DFT results

Crystal; Space group; Case; Method; Result
monoclinic CdAsI; P21/m, monoclinic; (001)-plane biaxial strain: -1.5%; r2SCAN+D3(BJ); calculated bandgap energy 0.00 eV
LaPdSi2; Cmcm; +1.5% biaxial strain in the (001) plane; HSE06 hybrid DFT; calculated bandgap energy 0.00 eV
HfS2; P-3m1; on the lattice of PtS2; HSE06+D3(BJ); calculated E_g^dir 1.884 eV
rhombohedral Ba3SeO6; R-3, rhombohedral; -; SCAN+rVV10; ΔE_f -2.38 eV/atom